DFT results

* shorted thin-film capacitor of wurtzite-structured Zn0.67Mg0.33O(0001) with Ta-terminated TaC(111) as top and bottom electrodes, 8 cation planes, ordered alloy with zigzag minority-cation chains, rock-salt TaC in-plane strained to the film, monodomain, layers counted from the interface that P points away from: r2SCAN+rVV10 (remark: not checked against measurements; an interface reacted) out-of-plane polar cation-anion offset in cation plane 7 0.59 Å, out-of-plane polar cation-anion offset in cation plane 8 0.66 Å
* wurtzite AlN(0001) sandwiched between short-circuited Ru(0001) electrodes, 8 cation planes thick, hcp Ru strained to fit the film, abrupt single-domain model, with 1/3 H added for each outermost cation at its top interface, polarized away from the top interface, planes counted from the interface that the polarization points away from: r2SCAN+rVV10 (remark: not checked against measurements) out-of-plane polar cation-anion offset in cation plane 7 0.59 Å, out-of-plane polar cation-anion offset in cation plane 8 0.63 Å
* Ni(001)/wz-AlN(0001)/Ni(001) heterostructure under short-circuit conditions, monodomain ferroelectric 8 cation layers thick, fcc Ni strained to be commensurate with it, sharp interfaces, layers indexed from the interface where P points into the film: r2SCAN+rVV10 (remark: not checked against measurements; the electrode is strained by up to 5.8%) out-of-plane polar cation-anion offset in cation plane 7 0.59 Å, out-of-plane polar cation-anion offset in cation plane 8 0.63 Å
* a shorted capacitor of tetragonal (P4mm) PbZr0.5Ti0.5O3 (001) between Ru(0001) electrodes, 11 cation planes thick, ending in (Zr,Ti)O2, ordered alloy, hcp Ru strained to fit the film, abrupt single-domain model, planes counted from the interface that the polarization points away from: r2SCAN+rVV10 (remark: not checked against measurements) out-of-plane polar cation-anion offset in cation plane 7 0.35 Å, out-of-plane polar cation-anion offset in cation plane 8 0.46 Å, out-of-plane polar cation-anion offset in cation plane 9 0.35 Å, out-of-plane polar cation-anion offset in cation plane 10 0.44 Å, out-of-plane polar cation-anion offset in cation plane 11 0.33 Å
* t-PbTiO3(001) (space group P4mm) between Co-terminated CoAl(001) electrodes in short circuit, 16 cation layers, TiO2 below, PbO above, CsCl-type CoAl lattice-matched to the film, abrupt interfaces, monodomain, polarization oriented toward the top interface, numbering from the bottom interface (P points away from it): r2SCAN+rVV10 (remark: not checked against measurements) out-of-plane polar cation-anion offset in cation plane 7 0.27 Å, out-of-plane polar cation-anion offset in cation plane 8 0.35 Å, out-of-plane polar cation-anion offset in cation plane 9 0.27 Å, out-of-plane polar cation-anion offset in cation plane 10 0.35 Å, out-of-plane polar cation-anion offset in cation plane 11 0.27 Å, out-of-plane polar cation-anion offset in cation plane 12 0.35 Å